Simulation summary

With r²SCAN, we obtain for thortveitite (scandium pyrosilicate) a mean distance from the Sc site to its 6 nearest neighbours of 2.131 Å.